Calculated properties

## orthorhombic IF3 [Cmc2_1, #36], at 1 GPa
rVV10 results
cell parameter a: 5.284 angstrom
unit-cell edge length b: 7.371 angstrom
cell parameter along the c axis: 6.735 angstrom
ρ: 4.657 g cm⁻³
⟨dNN⟩: 2.012 angstrom
shortest F–X distance (X in the first shell): 1.940 angstrom

## ScHAt2 [P63/mmc]
r²SCAN+D3(BJ) results
formation energy: -1.1 eV per atom